Crystal	Space group	System	Theory	Remark	Result
Li2Ga3AlAs2Te4	Cm, monoclinic	-	r²SCAN+rVV10	-	G 17 GPa; tensile modulus 45 GPa
Sc7TiNb2N10	R-3m, rhombohedral	-	DFT-r2SCAN	-	density ρ 5.25 g/cm3; energy relative to competing phases 0 meV per atom; cohesive energy per atom 6.71 eV per atom; electronic DOS g(EF) 0.09 per eV per atom
LiVO3 (10-14) surface	R3c, rhombohedral	-	r²SCAN+rVV10	-	surface energy γ 0.97 J/m²
Sr4Ni3H12	Im-3m, cubic	-	DFT-r2SCAN	-	G 43 GPa; tensile modulus 107 GPa
Ca5SnBr4	I4/m	-	G₀W₀@r²SCAN	-	quasiparticle band narrowing at the Fermi energy (G₀W₀ on top of r²SCAN) 0.00 %; width of the occupied bands in r²SCAN-based single-shot GW 0.88 eV; G0W0 quasiparticle weight at the Fermi level (r2SCAN starting point) 0.64
PdO2	Pa-3, cubic	-	r²SCAN+rVV10	-	net spin moment 0.00 μB per atom
RuAs (20-21) surface	P6_3/mmc, hexagonal	-	DFT-r2SCAN	perhaps lowered by a distortion	surface energy γ 0.98 J/m²
V2IrC	R-3m, rhombohedral	-	time-dependent r²SCAN	-	energy loss at the strongest EEL peak by time-dependent density functional theory 26.7 eV
calcium ferrite-type CaAl2O4	-	-	r²SCAN, harmonic	-	lowest Γ-point optical phonon frequency (r2SCAN, negative if imaginary) 147 cm-1; highest q = 0 phonon frequency from the analytic part of the r2SCAN dynamical matrix 794 cm-1; lowest r2SCAN frequency of phonon modes that double the primitive cell (negative if imaginary) 92 cm-1; r²SCAN minimum phonon frequency (negative if imaginary, otherwise set to 0) 0 cm-1; highest phonon frequency calculated with r2SCAN 812 cm-1; avg. phonon freq. (DFT, r2SCAN) 441 cm-1
Ru	-	-	DFT-r2SCAN	-	net spin moment 0.00 μB per atom
Zr3NiAl2N (1 0 0) surface	Fd-3m, cubic	spin-paired calculation	DFT-PBEsol	-	surface energy γ 2.33 J/m²
Na3Li3Sb2F12	Ia-3d	(110) surface	r²SCAN+rVV10	-	surface energy γ 0.22 J/m²
Tm9Cr3Sb4O28	P2, monoclinic	-	r²SCAN+U	-	bulk elastic modulus 186 GPa
AgHg2GaTe4	I-4, tetragonal	-	HSE06+D3	-	net spin moment 0.00 μB per atom
Tl2Sb2O(PO4)2 (1 1 1) surface	P-1, triclinic	-	DFT-r2SCAN	-	surface energy γ 0.14 J/m²
SnGe4Te5	R3m	-	HSE06+D3	-	theoretical Eg 0.55 eV
CaZnSi	P6_3/mmc, hexagonal	-	DFT-r2SCAN	-	density ρ 3.51 g/cm3; energy relative to competing phases -54 meV per atom; cohesive energy per atom 3.27 eV per atom; electronic DOS g(EF) 0.14 per eV per atom
ScMnCo4Al2	I4_1/amd, tetragonal	-	DFT-r2SCAN	-	E_form -0.37 eV per atom
Ga4SbAs3	P-43m, cubic	-	HSE06 with spin-orbit coupling where it matters, at 300 K	-	HSE06 electron DOS mass 0.06 m₀
Pb2ZrO6	Pbcn, orthorhombic	-	DFT-HSE06	-	volume per atom 13.1 Å3/atom
Na2LiCl2	P-3m1, trigonal	-	r²SCAN+rVV10	-	net spin moment 0.00 μB per atom
NiPtSe2Br2	P-3m1	temperature: 300, mass of: Ni, mass: 193.2	Boltzmann equation in r²SCAN+rVV10, with Ni's mass set to 193.2	without scattering by spins	average lattice thermal conductivity at 300 K (BTE, r2SCAN) with the atomic mass of one element changed 14.60 W m⁻¹ K⁻¹; phonon thermal conductivity κph in the highest-κ direction at 300 K, from the Boltzmann equation with r2SCAN and a modified mass for one element 21.62 W m⁻¹ K⁻¹; lattice thermal conductivity along the least conductive direction at 300 K (BTE, r2SCAN, one element's atomic mass modified) 0.57 W m⁻¹ K⁻¹; lattice thermal conductivity anisotropy κ_max/κ_min at 300 K with one element's mass changed (BTE, r2SCAN) 37.80; orientationally averaged lattice thermal conductivity κl at 300 K with monoisotopic elements and mass substitution on one species (Peierls–Boltzmann equation, r2SCAN) 15.30 W m⁻¹ K⁻¹; r2SCAN phonon thermal conductivity in the a direction at 300 K from Boltzmann transport theory with one element's mass artificially altered 21.62 W m⁻¹ K⁻¹
AlSbO4	I4_1md, tetragonal	temperature: 300	Boltzmann equation in the hybrid HSE06	-	κl,avg (HSE06, T = 300 K) 28.2 W m⁻¹ K⁻¹; lattice thermal conductivity along the least conductive direction at 300 K (BTE, HSE06) 26.86 W m⁻¹ K⁻¹; κL anisotropy (max/min) at 300 K from the HSE06 phonon BTE 1.15; mean relative phonon linewidth at 300 K (BTE, HSE06) 0.77 %; proportion of lattice thermal conductivity due to interband phonon tunnelling at 300 K (Boltzmann transport, HSE06) 1.86 %
TiNb2O6	P321, trigonal	-	DFT-r2SCAN	-	density ρ 5.42 g/cm3; energy relative to competing phases 49 meV per atom; cohesive energy per atom 6.77 eV per atom; electronic DOS g(EF) 0.40 per eV per atom